First-principles data

1. WCuAl (0001) surface in P3_112, no. 151, 4.2 Å film: DFT-PBEsol density of electronic states g(E) within roughly 0.2 eV on either side of the Fermi level 0.995 states/eV per atom
2. Co2NiAg in P4mm, no. 99: AM05 density of electronic states g(E) within roughly 0.2 eV on either side of the Fermi level 1.008 states/eV per atom, mean magnitude of the group velocity on the Fermi surface 2.931 10⁵ m/s, spin polarisation near the Fermi level -65.60 %, largest local spin magnetic moment μ_spin 1.599 Bohr magnetons
3. bcc Cr (311) surface, 6.4 Å film: DFT-r2SCAN density of electronic states g(E) within roughly 0.2 eV on either side of the Fermi level 1.011 states/eV per atom
4. PtAg2Cu4 (11-20) surface in R3m, no. 160, 5.4 Å film: N12 density of electronic states g(E) within roughly 0.2 eV on either side of the Fermi level 0.371 states/eV per atom
5. Sc4RhPd3 in P4/mmm, no. 123: r2SCAN+SOC density of electronic states g(E) within roughly 0.2 eV on either side of the Fermi level 0.533 states/eV per atom
6. BaSr2Pd in Cmcm, (001) surface, 15.5 Å film: DFT-HSE06 density of electronic states g(E) within roughly 0.2 eV on either side of the Fermi level 0.586 states/eV per atom
7. MgNb2Ir3 (110) surface in P4/mmm, no. 123, 4.1 Å film: DFT-HSE06 (remark: doubtful) density of electronic states g(E) within roughly 0.2 eV on either side of the Fermi level 0.528 states/eV per atom
8. In3Se in R-3m, (11-20) surface, 3.9 Å film: rev-vdW-DF2 density of electronic states g(E) within roughly 0.2 eV on either side of the Fermi level 0.342 states/eV per atom
9. Nb5In in P4/mmm: DFT (LDA) density of electronic states g(E) within roughly 0.2 eV on either side of the Fermi level 0.802 states/eV per atom
10. CoAl5 (11-20) surface in P-3m1, no. 164, 8.4 Å film: v2-sregTM (remark: doubtful) density of electronic states g(E) within roughly 0.2 eV on either side of the Fermi level 0.512 states/eV per atom
11. CoNiCu2 in R3m, no. 160: SOGGA density of electronic states g(E) within roughly 0.2 eV on either side of the Fermi level 0.915 states/eV per atom, mean magnitude of the group velocity on the Fermi surface 3.256 10⁵ m/s, spin polarisation near the Fermi level -62.88 %, largest local spin magnetic moment μ_spin 1.627 Bohr magnetons
12. ZrTiS2Se2 in P2/m, no. 10, two-dimensional (2D) nanosheet, 2 layers: LDA (VWN) density of electronic states g(E) within roughly 0.2 eV on either side of the Fermi level 0.123 states/eV per atom
13. SrMgPd2Ga (100) surface in I-4m2, no. 119, 6.3 Å film: HISS+SOC density of electronic states g(E) within roughly 0.2 eV on either side of the Fermi level 0.451 states/eV per atom
14. TaAl in I4_1/amd, no. 141: r2SCAN+SOC density of electronic states g(E) within roughly 0.2 eV on either side of the Fermi level 0.525 states/eV per atom, mean magnitude of the group velocity on the Fermi surface 4.920 10⁵ m/s
15. HfZn8 in I4/mmm, (100) surface, 8.3 Å film: DFT-HSE06 density of electronic states g(E) within roughly 0.2 eV on either side of the Fermi level 0.308 states/eV per atom
16. CrRh3 in P63/mmc, (0001) surface, 4.2 Å film: mBEEF (remark: doubtful) density of electronic states g(E) within roughly 0.2 eV on either side of the Fermi level 1.205 states/eV per atom, spin polarisation near the Fermi level 40.42 %, largest local spin magnetic moment μ_spin 3.430 Bohr magnetons
17. Ti5MoCu2 in I4/mmm, (100) surface, 11.1 Å film: BEEF-vdW density of electronic states g(E) within roughly 0.2 eV on either side of the Fermi level 1.512 states/eV per atom
18. L12 TiPd3 (311) surface in Pm-3m, no. 221, 5.8 Å film: DFT-PBEsol density of electronic states g(E) within roughly 0.2 eV on either side of the Fermi level 0.577 states/eV per atom
19. MgZrPd2, film with its surfaces parallel to the (110) planes, about 9 Å thick, with Sn for the outermost Mg: DFT-HSE06 (remark: doubtful) density of electronic states g(E) within roughly 0.2 eV on either side of the Fermi level 0.521 states/eV per atom
20. CoAg3Cu2 (11-20) surface in P3m1, no. 156, 5.4 Å film: DFT-r2SCAN density of electronic states g(E) within roughly 0.2 eV on either side of the Fermi level 0.377 states/eV per atom, largest local spin magnetic moment μ_spin 2.060 Bohr magnetons
21. Mg3RhGa2 (001) surface in Immm, no. 71, 7.7 Å film: r2SCAN+SOC density of electronic states g(E) within roughly 0.2 eV on either side of the Fermi level 0.497 states/eV per atom
22. MgYAl in P63/mmc, (10-10) surface, 17.4 Å film: r2SCAN+SOC density of electronic states g(E) within roughly 0.2 eV on either side of the Fermi level 0.610 states/eV per atom
23. PdAuIn2 (110) surface in Fm-3m, no. 225, 7.0 Å film: DFT-PBEsol density of electronic states g(E) within roughly 0.2 eV on either side of the Fermi level 0.323 states/eV per atom
24. Y2NiZn, film with its surfaces parallel to the (110) planes, about 10 Å thick, with Cu for the outermost Y: HSE12 density of electronic states g(E) within roughly 0.2 eV on either side of the Fermi level 0.317 states/eV per atom
25. CaPtZn3 (110) surface in Cmcm, no. 63, 5.1 Å film: SOGGA (remark: doubtful) density of electronic states g(E) within roughly 0.2 eV on either side of the Fermi level 0.442 states/eV per atom
26. Ir (0001) surface in P6_3/mmc, no. 194, 4.4 Å film: optPBE-vdW density of electronic states g(E) within roughly 0.2 eV on either side of the Fermi level 1.537 states/eV per atom
27. MgIrGe in P-62m: DFT-r2SCAN (remark: doubtful) density of electronic states g(E) within roughly 0.2 eV on either side of the Fermi level 0.323 states/eV per atom
28. MnCu3Al4 (110) surface in P4/mmm, no. 123, 4.1 Å film: HISS density of electronic states g(E) within roughly 0.2 eV on either side of the Fermi level 0.221 states/eV per atom, largest local spin magnetic moment μ_spin 4.420 Bohr magnetons
29. La2Rh2Zn (001) surface in C2/c, no. 15, 7.7 Å film: HISS density of electronic states g(E) within roughly 0.2 eV on either side of the Fermi level 0.411 states/eV per atom
30. TaCoNi2 (100) surface in I-4m2, no. 119, 7.2 Å film: MS-PBEl density of electronic states g(E) within roughly 0.2 eV on either side of the Fermi level 1.052 states/eV per atom
31. MnGa2S4 in R3m, no. 160, two-dimensional (2D) nanosheet, 2 layers: DFT-r2SCAN density of electronic states g(E) within roughly 0.2 eV on either side of the Fermi level 0.207 states/eV per atom, spin polarisation near the Fermi level 24.98 %, largest local spin magnetic moment μ_spin 4.160 Bohr magnetons
32. TaIr2Cu (100) surface in I4/mmm, no. 139, 4.0 Å film: DFT-r2SCAN density of electronic states g(E) within roughly 0.2 eV on either side of the Fermi level 0.803 states/eV per atom